First-principles data

Ga5 In1 P2 Sb4 (space group P3m1), -1.5% isotropic strain within the (0001) plane
functional: GGA-PBEsol
energy relative to the unstrained structure: 5.025 meV/atom
average in-plane normal stress (+ tensile, − compressive): -1.968 GPa

Fe7Ni3 (space group C2/m), +2% uniaxial strain along [001]
functional: EAM (force field)
energy relative to the unstrained structure: 1.547 meV/atom
σ (uniaxial, tension positive): 1.202 GPa

layered perovskite Sr2Nb2O7 (space group Cmc21), -4.5% biaxial strain in (001), no Poisson relaxation
functional: r²SCAN
energy relative to the unstrained structure: 54.69 meV/atom
average in-plane normal stress (+ tensile, − compressive): -15.05 GPa

Cu4 Ge4 Y3 (space group Immm), uniaxial [001] strain of -1.5%
functional: r²SCAN
energy relative to the unstrained structure: 2.458 meV/atom
σ (uniaxial, tension positive): -3.095 GPa

β-InSe (space group P63/mmc), +2% uniaxial strain along [0001], other dimensions held
functional: rVV10
energy relative to the unstrained structure: 1.304 meV/atom
σ (uniaxial, tension positive): 0.640 GPa

Cd1 Hg3 Te7 Zn3 (space group R3m), -2.4% isotropic strain within the (0001) plane
functional: SG4
energy relative to the unstrained structure: 9.411 meV/atom
average in-plane normal stress (+ tensile, − compressive): -1.957 GPa

Hf5 S2 Se6 Te2 (space group P3m1), +2.4% isotropic strain within the (0001) plane
functional: r²SCAN+D3(BJ)
energy relative to the unstrained structure: 11.49 meV/atom
average in-plane normal stress (+ tensile, − compressive): 2.986 GPa

Nb1 Sn2 (space group Fddd), -0.8% isotropic strain within the (001) plane
functional: PET-OMat-S (machine-learned potential)
energy relative to the unstrained structure: 1.856 meV/atom
average in-plane normal stress (+ tensile, − compressive): -1.658 GPa

Ag1 Cu6 Ni1 (space group Pmm2), +1% isotropic strain within the (010) plane
functional: MACE-MPA-0 (machine-learned potential)
energy relative to the unstrained structure: 1.941 meV/atom
average in-plane normal stress (+ tensile, − compressive): 2.373 GPa

Ge7 Si1 Sn8 (space group P3m1), +0.5% isotropic strain within the (11-20) plane
functional: GFN1-xTB (tight binding)
energy relative to the unstrained structure: 0.266 meV/atom
average in-plane normal stress (+ tensile, − compressive): 0.394 GPa

Ag2VPO6 (space group C2/m), +1% biaxial strain in the (100) plane
functional: PET-MAD-S 1.6 (machine-learned potential)
energy relative to the unstrained structure: 1.468 meV/atom
average in-plane normal stress (+ tensile, − compressive): 1.888 GPa

Fe6 Ge6 Hf1 (space group P6/mmm), -2.4% biaxial strain in (10-10), no Poisson relaxation
functional: GGA-PBEsol
remark: doubtful
energy relative to the unstrained structure: 23.30 meV/atom

SrSi2-type BaSi2, +1.5% biaxial strain in (001), no Poisson relaxation
functional: GGA-PBEsol
energy relative to the unstrained structure: 4.230 meV/atom
average in-plane normal stress (+ tensile, − compressive): 1.842 GPa

Ag5 Au5 Pt2 (space group Pmmm), uniaxial [010] strain of -1%
functional: EAM (force field)
energy relative to the unstrained structure: 0.304 meV/atom
σ (uniaxial, tension positive): -0.600 GPa

Hg3 Mg2 Te5 (space group I-4m2), +1.6% biaxial strain in (001), no Poisson relaxation
functional: GGA-PBEsol
energy relative to the unstrained structure: 4.456 meV/atom
average in-plane normal stress (+ tensile, − compressive): 1.272 GPa

Ag1 K5 O2 Se1 (space group P4/mmm), under uniaxial strain of +2% in the [001] direction, other dimensions fixed
functional: PET-OMat-S+D3(BJ) (machine-learned potential)
energy relative to the unstrained structure: 2.090 meV/atom
σ (uniaxial, tension positive): 1.090 GPa